Within PBEsol, the (100) SnZnPdIr surface (No. 119) (12.4 Å thick film) is found to have a surface formation energy of 1.33 J/m^2.
Within r²SCAN+SOC, the (010) surface of Sc7Rh2Se2 (Imm2) (21.0 Å film) (remark: doubtful: it includes the strain energy of another functional's geometry) is found to have a surface formation energy of 1.85 J/m^2.
the (001) Ta3Sc2C4 surface (No. 12) (20.6 Å thick film) was studied in HSE12 (remark: doubtful: it includes the strain energy of another functional's geometry), where its surface formation energy equals 1.80 J/m^2.
the (11-20) Ga4HgAs4S surface (No. 160) (8.0 Å thick film) was studied in r²SCAN+rVV10 (remark: doubtful: it includes the strain energy of another functional's geometry), where its surface formation energy equals 0.71 J/m^2.
the (100) SnNiRhLaAs surface (No. 129) (4.3 Å thick film) was studied in HSE06 (remark: doubtful: it includes the strain energy of another functional's geometry), where its surface formation energy equals 1.07 J/m^2.
the (001) Ga2V2Nb surface (No. 12) (4.8 Å thick film) was studied in HSE06 (remark: doubtful: it includes the strain energy of another functional's geometry), where its surface formation energy equals 1.56 J/m^2.
The (101) surface of InGa2Te4 (I-42m) (16.3 Å film) was studied in PBEsol, where its surface formation energy equals 0.28 J/m^2.
the (101) Sn3La4Sr2O2 surface (No. 139) (9.7 Å thick film) was studied in vdW-DF-C09 (remark: doubtful: it includes the strain energy of another functional's geometry), where its surface formation energy equals 0.96 J/m^2.
the (100) HgAg2GeSe4 surface (No. 121) (5.9 Å thick film) was studied in HSE06 (remark: doubtful: it includes the strain energy of another functional's geometry), where its surface formation energy equals 0.35 J/m^2.
Within PBEsol, the (001) surface of MgV2O6 (C2/c) (8.1 Å film) is found to have a surface formation energy of 0.82 J/m^2.
The (100) surface of Sc4FeCo3 (I4/mmm) (4.3 Å film) was studied in PBEsol, where its surface formation energy equals 1.70 J/m^2.
The (010) surface of KNaTl2O2 (Cm) (3.5 Å film) was studied in r2SCAN, where its surface formation energy equals 0.35 J/m^2.